1. CsMgNpSe2S in Cmcm, orthorhombic: r²SCAN calculated electronic band gap 1.1 eV
2. Cr(IO3)3 in P63: r²SCAN (remark: the magnetic order is undecided) largest local moment 2.39 μB, μ0M 0.18 T, energy by which FM order is favored over the best competing order 0.0 meV per magnetic atom
3. CeRh2Si (cerium rhodium silicide) in Cmcm, orthorhombic: r²SCAN (remark: the magnetic order is undecided) magnetization M 0.0 μB/atom
4. RbBaCuC4 (rubidium barium copper carbide) in I4mm, tetragonal: DD-r2SCANH with spin-orbit coupling smallest vertical gap relative to the band gap Eg, both from DD-r2SCANH 0.21 eV
5. AcNiO2F in I4/mcm: r2SCAN+U ΔHf -2.8 eV/atom
6. ferric oxide (Fe2O3) in Imma, orthorhombic: HSE06 crystallographic density Dx 4.85 g/cm3 [measured: Fe2O3 (haematite (α), R-3c): density = 5.3 g/cm³]
7. lithium triborate (LiB3O5) in C2, monoclinic: r²SCAN ΔHf -2.5 eV/atom [measured: Li2B6O10 (Pna21): formation enthalpy = -1113.7 kcal/mol, or -2.683 eV/atom (polycrystal, 298 K, solution calorimetry)]
8. Ruddlesden-Popper Rb2MgF4: PBE magnetization M 0.0 μB/atom